formula & case & functional & shortest P–Cu interatomic distance involving the solute [Å] & Bader charge on the P solute atom [e] & Voronoi polyhedral volume of the P solute atom [Å^3] \\
\hline
P at the Σ13 (320)[001] symmetric tilt grain boundary in fcc Cu & most stable site, one solute atom per 0.69 nm² & DFT (r2SCAN) & 2.23 & -0.58 & 10.4 \\